First-principles data

α-cristobalite SiO2(101) slab bearing 4.9 single silanols (≡Si-OH) per square nanometer of surface, band of the O-H stretch of hydrogen-bonded OH bonded to Si (one mode per cell) at the reacting site before the step Hf-O-H* + SiH3(NiPr2) → Hf-O-SiH3* + HNiPr2 (earlier: HfCl4 binds at O-H and loses Cl as HCl, then H2O replaces the grafted group's Cl with OH, releasing HCl (three times)), cell covering 1.6 square nanometres; r2SCAN+rVV10 (remark: not checked against measurements); infrared intensity (per cell, field normal to the surface) 250 km/mol
bare Si(001) slab with the (2×1) reconstruction, band of the symmetric Si-H stretch of SiH2 bonded to Si (one mode per cell) at the reacting site after the step Si2H6(g) → Si2H5* + H* (at the two atoms of one dimer (bare Si and bare Si)), cell covering 2.4 square nanometres; PBEsol (remark: not checked against measurements; the product may have lower forms; rough, from few k-points); infrared intensity (per cell, summed over both in-plane directions) 8.5 km/mol